Computed values

compound  functional  remark  diffusion barrier of the Ag_MoV_Mo pair along [1-10] [eV]  diffusion barrier of the Ag_MoV_Mo pair along [11-1] [eV]
Ag diffusion along the bcc Mo Σ3[1-10](112) STGB  DFT (PBEsol)  the same calculation in r2SCAN missed its lab check  1.51  1.37